First-principles data

[r2SCAN meta-GGA] CaCo₂As₂ (space group I4/mmm, #139): calculated band gap = 0.0 eV
[r2SCAN+SOC] Cs₂PtI₆ (cesium hexaiodoplatinate(IV)) (space group Fm3̄m, #225), hole transport (remark: The undoped crystal's own electrons and holes change the coefficient by 10 μV/K or more up to 10¹⁹ per cm³ at 600 K and up to 10²⁰ at 900 K, and the second set's often at heavier doping and lower temperature too. Those values, of which some even have their sign reversed, hang on the gap, and on giving electrons and holes the same relaxation time. r2SCAN usually makes a gap too narrow. HSE06 gives these bands a gap of 1.04 eV): highest power factor over relaxation time (300 K) = 13 ×10¹⁰ W/(m K² s), highest power factor over relaxation time (600 K) = 33 ×10¹⁰ W/(m K² s), highest power factor over relaxation time (900 K) = 43 ×10¹⁰ W/(m K² s)
[r2SCAN meta-GGA] TbRhO₃ (space group Pnma, #62): strongest infrared line = 580 cm-1, strongest infrared line's intensity = 616 km/mol, total infrared intensity = 3097 km/mol, highest polar longitudinal frequency = 648 cm-1
[r2SCAN meta-GGA] BeCdSi2As4 (space group I-4): strongest infrared line = 440 cm-1, strongest infrared line's intensity = 1003 km/mol, total infrared intensity = 2195 km/mol, highest polar longitudinal frequency = 478 cm-1
[r2SCAN meta-GGA] GaV₃O₉ (space group C2/c, #15): volume = 15 Å³/atom
[r2SCAN meta-GGA] K₄BaSi₃O₉ (space group Ama2, #40) (remark: signs depend on the cell's orientation): second-harmonic coefficient (d33) = -0.61 pm/V, second-harmonic coefficient (d31) = 0.21 pm/V, second-harmonic coefficient (d32) = 0.07 pm/V
[HSE06+SOC] RbLi(NH2)2 (space group Pnma), holes: highest power factor over relaxation time (300 K) = 8.6 ×10¹⁰ W/(m K² s), highest power factor over relaxation time (600 K) = 10 ×10¹⁰ W/(m K² s), highest power factor over relaxation time (900 K) = 9.9 ×10¹⁰ W/(m K² s)
[r2SCAN+rVV10 and HSE06] Eu₄OCl₆ (space group P6₃mc, #186): largest shear thickness coupling k2 = 1.3 %, largest clamped film e31f = 0.18 C/m², largest harvesting figure = 0.44 GPa
[HSE06+SOC] PtGa (space group P2₁3, #198), electrons in the conduction band: Seebeck coefficient at 600 K (doping 1e+18 per cm³) = 31 μV/K, Seebeck coefficient at 600 K (doping 1e+19 per cm³) = 31 μV/K, Seebeck coefficient at 600 K (doping 1e+20 per cm³) = 30 μV/K, Seebeck coefficient at 600 K (doping 1e+21 per cm³) = 20 μV/K
[r2SCAN+SOC] SrMg2BiSb (space group P3m1), electrons (remark: The undoped crystal's own electrons and holes change the coefficient by 10 μV/K or more up to 10¹⁸ per cm³ at 900 K, and the second set's often at heavier doping and lower temperature too. Those values hang on the gap, and on giving electrons and holes the same relaxation time. r2SCAN usually makes a gap too narrow. HSE06 gives these bands a gap of 0.86 eV): Seebeck coefficient at 600 K (doping 1e+18 per cm³) = -608 μV/K, Seebeck coefficient at 600 K (doping 1e+19 per cm³) = -412 μV/K, Seebeck coefficient at 600 K (doping 1e+20 per cm³) = -220 μV/K, Seebeck coefficient at 600 K (doping 1e+21 per cm³) = -68 μV/K
[r2SCAN+U+rVV10] arupite (Ni₃(PO₄)₂·8H₂O): rms displacement along one axis at 0 K (Ni) = 0.041 Å, rms displacement along one axis at 0 K (H) = 0.131 Å, rms displacement along one axis at 0 K (P) = 0.040 Å, rms displacement along one axis at 0 K (O) = 0.061 Å
[r2SCAN+rVV10] Ge₂SeS (space group Pmc2₁, #26), calculated at 300 K: lattice thermal conductivity (a) = 9.5 W/(m K), lattice thermal conductivity (b) = 3.4 W/(m K), lattice thermal conductivity (c) = 1.6 W/(m K)